DFT results

NdRu4P12 [Im-3]
functional: r2SCAN
imaginary part of the dielectric constant due to interband transitions at 3 eV: 13
imaginary part of the dielectric constant due to interband transitions at 5 eV: 17

orthorhombic Ir$_{2}$Mg$_{5}$Sr [Immm]
functional: r2SCAN
imaginary part of the dielectric constant due to interband transitions at 3 eV: 10
imaginary part of the dielectric constant due to interband transitions at 5 eV: 2.5

tetragonal SnNi$_{12}$Sb$_{3}$ [P4/mmm]
functional: r2SCAN
imaginary part of the dielectric constant due to interband transitions at 0.5 eV: 21
imaginary part of the dielectric constant due to interband transitions at 0.75 eV: 24
imaginary part of the dielectric constant due to interband transitions at 1 eV: 50
imaginary part of the dielectric constant due to interband transitions at 1.25 eV: 55
imaginary part of the dielectric constant due to interband transitions at 1.5 eV: 43
imaginary part of the dielectric constant due to interband transitions at 2 eV: 18

ScNi3 [P63/mmc]
functional: r2SCAN
imaginary part of the dielectric constant due to interband transitions at 3 eV: 14
imaginary part of the dielectric constant due to interband transitions at 5 eV: 7.7

monoclinic Pd$_{7}$Sb$_{3}$ [C2/m]
functional: r2SCAN
imaginary part of the dielectric constant due to interband transitions at 0.5 eV: 80
imaginary part of the dielectric constant due to interband transitions at 0.75 eV: 53
imaginary part of the dielectric constant due to interband transitions at 1 eV: 37
imaginary part of the dielectric constant due to interband transitions at 1.25 eV: 26
imaginary part of the dielectric constant due to interband transitions at 1.5 eV: 20
imaginary part of the dielectric constant due to interband transitions at 2 eV: 14

Zr4AuC2 [Cmcm]
functional: r2SCAN
imaginary part of the dielectric constant due to interband transitions at 0.5 eV: 51
imaginary part of the dielectric constant due to interband transitions at 0.75 eV: 39
imaginary part of the dielectric constant due to interband transitions at 1 eV: 31
imaginary part of the dielectric constant due to interband transitions at 1.25 eV: 26
imaginary part of the dielectric constant due to interband transitions at 1.5 eV: 19
imaginary part of the dielectric constant due to interband transitions at 2 eV: 11

orthorhombic Ni$_{5}$SrP$_{3}$ [Cmcm]
functional: r2SCAN
imaginary part of the dielectric constant due to interband transitions at 3 eV: 7.8
imaginary part of the dielectric constant due to interband transitions at 5 eV: 6.3

tetragonal GaAu$_{4}$Sr$_{2}$Si$_{3}$ [P-4m2]
functional: r2SCAN
imaginary part of the dielectric constant due to interband transitions at 3 eV: 8.1
imaginary part of the dielectric constant due to interband transitions at 5 eV: 6.2

orthorhombic SnNaK$_{2}$As$_{2}$ [Ibam]
functional: r2SCAN+rVV10
imaginary part of the dielectric constant due to interband transitions at 0.5 eV: 2.2
imaginary part of the dielectric constant due to interband transitions at 0.75 eV: 0.65
imaginary part of the dielectric constant due to interband transitions at 1 eV: 0.60
imaginary part of the dielectric constant due to interband transitions at 1.25 eV: 3.1
imaginary part of the dielectric constant due to interband transitions at 1.5 eV: 6.7
imaginary part of the dielectric constant due to interband transitions at 2 eV: 9.9

Sc12Ni6P [Im-3]
functional: r2SCAN
imaginary part of the dielectric constant due to interband transitions at 3 eV: 13
imaginary part of the dielectric constant due to interband transitions at 5 eV: 8.0

tetragonal TaHf$_{5}$Si$_{4}$ [P4/m]
functional: r2SCAN
imaginary part of the dielectric constant due to interband transitions at 0.5 eV: 48
imaginary part of the dielectric constant due to interband transitions at 0.75 eV: 33
imaginary part of the dielectric constant due to interband transitions at 1 eV: 25
imaginary part of the dielectric constant due to interband transitions at 1.25 eV: 19
imaginary part of the dielectric constant due to interband transitions at 1.5 eV: 20
imaginary part of the dielectric constant due to interband transitions at 2 eV: 18

tetragonal Sn$_{4}$InS$_{5}$ [I4/m]
functional: r2SCAN
imaginary part of the dielectric constant due to interband transitions at 3 eV: 22
imaginary part of the dielectric constant due to interband transitions at 5 eV: 6.8

trigonal ordered Hf$_{0.2}$Ti$_{0.8}$Se$_{2}$ [P-3m1]
functional: r2SCAN+rVV10
imaginary part of the dielectric constant due to interband transitions at 0.5 eV: 7.7
imaginary part of the dielectric constant due to interband transitions at 0.75 eV: 9.6
imaginary part of the dielectric constant due to interband transitions at 1 eV: 10
imaginary part of the dielectric constant due to interband transitions at 1.25 eV: 12
imaginary part of the dielectric constant due to interband transitions at 1.5 eV: 18
imaginary part of the dielectric constant due to interband transitions at 2 eV: 14

orthorhombic Zn$_{2}$CuSc$_{3}$ [Cmmm]
functional: r2SCAN
imaginary part of the dielectric constant due to interband transitions at 0.5 eV: 24
imaginary part of the dielectric constant due to interband transitions at 0.75 eV: 9.5
imaginary part of the dielectric constant due to interband transitions at 1 eV: 7.2
imaginary part of the dielectric constant due to interband transitions at 1.25 eV: 12
imaginary part of the dielectric constant due to interband transitions at 1.5 eV: 14
imaginary part of the dielectric constant due to interband transitions at 2 eV: 13

monoclinic V$_{2}$NiSe$_{4}$ [C2/m]
functional: r2SCAN
imaginary part of the dielectric constant due to interband transitions at 3 eV: 11
imaginary part of the dielectric constant due to interband transitions at 5 eV: 7.7

Mg3Cu8Sn [R3m]
functional: r2SCAN
imaginary part of the dielectric constant due to interband transitions at 0.5 eV: 169
imaginary part of the dielectric constant due to interband transitions at 0.75 eV: 65
imaginary part of the dielectric constant due to interband transitions at 1 eV: 31
imaginary part of the dielectric constant due to interband transitions at 1.25 eV: 17
imaginary part of the dielectric constant due to interband transitions at 1.5 eV: 17
imaginary part of the dielectric constant due to interband transitions at 2 eV: 21

Cu2TeSe [R3m]
functional: r2SCAN
imaginary part of the dielectric constant due to interband transitions at 0.5 eV: 33
imaginary part of the dielectric constant due to interband transitions at 0.75 eV: 23
imaginary part of the dielectric constant due to interband transitions at 1 eV: 10
imaginary part of the dielectric constant due to interband transitions at 1.25 eV: 5.0
imaginary part of the dielectric constant due to interband transitions at 1.5 eV: 3.0
imaginary part of the dielectric constant due to interband transitions at 2 eV: 1.4

orthorhombic Ga$_{2}$PtPd$_{5}$ [Pbam]
functional: r2SCAN
imaginary part of the dielectric constant due to interband transitions at 0.5 eV: 32
imaginary part of the dielectric constant due to interband transitions at 0.75 eV: 29
imaginary part of the dielectric constant due to interband transitions at 1 eV: 26
imaginary part of the dielectric constant due to interband transitions at 1.25 eV: 25
imaginary part of the dielectric constant due to interband transitions at 1.5 eV: 26
imaginary part of the dielectric constant due to interband transitions at 2 eV: 34

Ta4Rh3 [P6/mmm]
functional: r2SCAN
imaginary part of the dielectric constant due to interband transitions at 0.5 eV: 97
imaginary part of the dielectric constant due to interband transitions at 0.75 eV: 62
imaginary part of the dielectric constant due to interband transitions at 1 eV: 51
imaginary part of the dielectric constant due to interband transitions at 1.25 eV: 43
imaginary part of the dielectric constant due to interband transitions at 1.5 eV: 36
imaginary part of the dielectric constant due to interband transitions at 2 eV: 34

Zr2IrGe2 [P4/mbm]
functional: r2SCAN
imaginary part of the dielectric constant due to interband transitions at 3 eV: 17
imaginary part of the dielectric constant due to interband transitions at 5 eV: 11

monoclinic In$_{2}$ZnAg$_{2}$ [C2/c]
functional: r2SCAN
imaginary part of the dielectric constant due to interband transitions at 0.5 eV: 123
imaginary part of the dielectric constant due to interband transitions at 0.75 eV: 80
imaginary part of the dielectric constant due to interband transitions at 1 eV: 57
imaginary part of the dielectric constant due to interband transitions at 1.25 eV: 42
imaginary part of the dielectric constant due to interband transitions at 1.5 eV: 33
imaginary part of the dielectric constant due to interband transitions at 2 eV: 18

trigonal Bi$_{2}$Mg$_{2}$Yb [P-3m1]
functional: r2SCAN+rVV10
imaginary part of the dielectric constant due to interband transitions at 3 eV: 24
imaginary part of the dielectric constant due to interband transitions at 5 eV: 9.5

cubic AlNiFeHf [F-43m]
functional: r2SCAN
imaginary part of the dielectric constant due to interband transitions at 3 eV: 12
imaginary part of the dielectric constant due to interband transitions at 5 eV: 13

tetragonal Cu$_{4}$SrAsP$_{2}$ [P4/mmm]
functional: r2SCAN
imaginary part of the dielectric constant due to interband transitions at 0.5 eV: 19
imaginary part of the dielectric constant due to interband transitions at 0.75 eV: 10
imaginary part of the dielectric constant due to interband transitions at 1 eV: 8.5
imaginary part of the dielectric constant due to interband transitions at 1.25 eV: 7.5
imaginary part of the dielectric constant due to interband transitions at 1.5 eV: 6.3
imaginary part of the dielectric constant due to interband transitions at 2 eV: 8.5